Computed values

| formula | space group | system | theory | remark | result |
|---|---|---|---|---|---|
| InAl7N8 | Cm | Re on Al's site, an ordered alloy, on the 4b site with 4 N neighbours at a mean 1.90 Å, with the pure elements as reservoirs | r2SCAN with HSE06 band edges | not checked against measurements | energy of defect formation with the Fermi level at the gap centre 5.91 eV; q minimizing the formation energy E_f(q) at EF = Eg/2 above the VBM 2 e |
| rhombohedral BaTiO3 | - | Ca substituting for Ba, μi = μi(pure element) for every species | rev-vdW-DF2 with HSE06 band edges | not checked against measurements | energy of defect formation with the Fermi level at the gap centre 0.41 eV; q minimizing the formation energy E_f(q) at EF = Eg/2 above the VBM 0.00 e |
| zinc-blende GaSb | F-43m | Gd substituting for Ga, μi = μi(pure element) for every species | r2SCAN+rVV10 with HSE06 band edges | an unsure finite-size correction; the guest's 4f shell is frozen; not checked against measurements | energy of defect formation with the Fermi level at the gap centre -0.06 eV; q minimizing the formation energy E_f(q) at EF = Eg/2 above the VBM 0.00 e |
| zinc-blende ZnS | F-43m | Ca on Zn's site, with the pure elements as reservoirs | HSE | not checked against measurements | energy of defect formation with the Fermi level at the gap centre -1.31 eV; q minimizing the formation energy E_f(q) at EF = Eg/2 above the VBM 0.00 e; defect formation energy ΔHD,q (q = 0, EF = EV) -1.31 eV |
| Al4Sb3As | P-43m | Zn on Al's site, an ordered alloy, with the pure elements as reservoirs | rev-vdW-DF2 with HSE06 band edges | not checked against measurements | energy of defect formation with the Fermi level at the gap centre 0.51 eV; q minimizing the formation energy E_f(q) at EF = Eg/2 above the VBM -1 e |
| rhombohedral MoS2 | - | Ce substituting for Mo, μi = μi(pure element) for every species | HSE | a hybrid suits this metal reservoir poorly; not checked against measurements | energy of defect formation with the Fermi level at the gap centre -0.27 eV; q minimizing the formation energy E_f(q) at EF = Eg/2 above the VBM -2 e; defect formation energy ΔHD,q (q = -1, EF = EV) 0.71 eV; defect formation energy ΔHD,q (q = -2, EF = EV) 1.03 eV |
| ordered Ga0.5Al0.5Sb | P-4m2 | As substituting for Sb, ordered structure, atoms exchanged with the bulk elements | r2SCAN+rVV10 with HSE06 band edges | not checked against measurements | energy of defect formation with the Fermi level at the gap centre -0.41 eV; q minimizing the formation energy E_f(q) at EF = Eg/2 above the VBM 0.00 e |
| cubic La2O3 | Ia-3 | In on La's site, on the 8a site with 6 O neighbours at a mean 2.45 Å, with the pure elements as reservoirs | HSE | a hybrid suits this metal reservoir poorly; not checked against measurements | energy of defect formation with the Fermi level at the gap centre 5.68 eV; q minimizing the formation energy E_f(q) at EF = Eg/2 above the VBM 0.00 e; defect formation energy ΔHD,q (q = +2, EF = EV) 4.23 eV; defect formation energy ΔHD,q (q = 0, EF = EV) 5.68 eV; defect formation energy ΔHD,q (q = -2, EF = EV) 13.31 eV |
| ordered Hf0.5Zr0.5O2 | Cmmm | interstitial Ag, μi = μi(pure element) for every species | r2SCAN with HSE06 band edges | a lower state may be missing; not checked against measurements | energy of defect formation with the Fermi level at the gap centre 3.60 eV; q minimizing the formation energy E_f(q) at EF = Eg/2 above the VBM 1 e |
| rhombohedral Bi2Te3 | - | S substituting for Te, site 6c, coordination Bi ×3, Te ×2, d_avg = 3.36 Å, μi = μi(pure element) | rev-vdW-DF2 with HSE06 band edges | not checked against measurements | energy of defect formation with the Fermi level at the gap centre -0.06 eV; q minimizing the formation energy E_f(q) at EF = Eg/2 above the VBM 0.00 e |
| MgZn3Se4 | P-43m | Re on Mg's site, an ordered alloy, with the pure elements as reservoirs | rev-vdW-DF2 with HSE06 band edges | not checked against measurements | energy of defect formation with the Fermi level at the gap centre 5.36 eV; q minimizing the formation energy E_f(q) at EF = Eg/2 above the VBM 1 e |
| ordered In0.25Al0.75As | P-43m | Be substituting for In, ordered structure, atoms exchanged with the bulk elements | r2SCAN with HSE06 band edges | not checked against measurements | energy of defect formation with the Fermi level at the gap centre 0.32 eV; q minimizing the formation energy E_f(q) at EF = Eg/2 above the VBM -1 e |